{"formula": "AsBeK2PRb2", "sg": "R3m", "xc": "hybrid DFT (HSE06)", "volume [Å³/atom]": 36}
{"formula": "AgCuO10S4", "sg": "P-1", "xc": "r2SCAN+D3(BJ)", "remark": "doubtful: it relaxed to a cell whose proportions differ from the given one's by over 8%", "volume [Å³/atom]": 15}
{"formula": "LaNiRhZn", "sg": "R3m", "xc": "hybrid DFT (HSE06)", "volume [Å³/atom]": 19}
{"formula": "chalcostibite CuSbS2", "sg": "Pnma", "case": "-0.5% uniaxial strain along [001]", "xc": "DFT-PBEsol", "theoretical band gap [eV]": 0.6, "measured": "CuSbS2 (Pnma): band gap = 1.5 eV (direct, p-type)"}
{"formula": "Br5GaK4", "sg": "I4", "case": "+3% equibiaxial strain in (001)", "xc": "DFT-PBEsol", "remark": "without LO-TO splitting", "highest zone-center phonon [cm-1]": 131}
{"formula": "S3Sc2", "sg": "C2/m", "xc": "hybrid DFT (HSE06)", "density [g/cm³]": 2.900, "mean distance to the nearest neighbour [Å]": 2.510, "lattice constant a [Å]": 13.86, "lattice constant b [Å]": 3.718, "lattice constant c [Å]": 8.587, "β of the conventional cell [°]": 105.5, "measured": "S3Sc2 (orthorhombic, Fddd): density = 2.91 g/cm³ (298 K)"}
{"formula": "AgSb2", "sg": "P-3m1", "xc": "MS2", "density of states within about 0.2 eV of the Fermi level [states/eV per atom]": 0.462}
{"formula": "H2LaO2Y", "sg": "P-4m2", "xc": "hybrid DFT (HSE06)", "remark": "doubtful: it includes the strain energy of another functional's geometry", "formation energy [eV/atom]": -2.3}
{"formula": "PtSbTe", "sg": "Pmn21", "xc": "mBEEF", "formation energy [eV/atom]": -0.5}
{"formula": "In5As3Sb2", "sg": "I-4m2", "xc": "DFT (LDA)", "remark": "doubtful: it includes the strain energy of another functional's geometry", "formation energy [eV/atom]": -0.1}
{"formula": "AuC2N3", "sg": "Cmcm", "xc": "rVV10", "remark": "without LO-TO splitting", "highest zone-center phonon [cm-1]": 2349}
{"formula": "N2STi2", "sg": "I4/mmm", "xc": "hybrid DFT (HSE06)", "formation energy [eV/atom]": -1.5}
{"formula": "Na2O4RbSb", "sg": "I-42m", "case": "+1% equibiaxial strain in (001)", "xc": "DFT-PBEsol", "volume [Å³/atom]": 17}
{"formula": "Cl6Pb2RbTl", "sg": "R3", "xc": "DFT (LDA)", "theoretical smallest direct gap [eV]": 2.950}
{"formula": "As2O2Te", "sg": "I4/mmm", "xc": "DFT (r2SCAN)", "remark": "doubtful", "formation energy [eV/atom]": -0.3}
{"formula": "S7TaY3", "sg": "Cmcm", "xc": "hybrid DFT (HSE06)", "remark": "doubtful", "electron effective mass [m_e]": 0.45}
{"formula": "HfMgPd2", "sg": "Fm-3m", "xc": "rSCAN", "volume [Å³/atom]": 17}
{"formula": "MgO6Sr5", "sg": "C2/m", "xc": "MACE-MPA-0 (machine-learned potential)", "formation energy [eV/atom]": -2.7}
{"formula": "MgSn2Y", "sg": "P4/mmm", "xc": "DFT (LDA)", "volume [Å³/atom]": 23}
{"formula": "Ag4Te4Ti", "sg": "I-42m", "case": "-4.5% equibiaxial strain in (110)", "xc": "hybrid DFT (HSE06)", "theoretical smallest direct gap [eV]": 1.884, "energy relative to the unstrained cell [meV/atom]": 26.54, "mean in-plane stress, positive in tension [GPa]": -3.363}
{"formula": "CaCoH6Li", "sg": "F-43m", "xc": "DFT (r2SCAN)", "remark": "without LO-TO splitting", "highest zone-center phonon [cm-1]": 1906}
{"formula": "ordered LaPtI0.5Br0.5", "sg": "C2/m", "xc": "r2SCAN+D3(BJ)-ATM", "theoretical band gap [eV]": 1.4}
{"formula": "Cu2Se", "sg": "C2/m", "case": "in the Cu2Te lattice", "xc": "r2SCAN+D3(BJ)", "remark": "without LO-TO splitting", "highest zone-center phonon [cm-1]": 208}
{"formula": "Li3Pt", "sg": "Pmmm", "xc": "HISS", "volume [Å³/atom]": 15}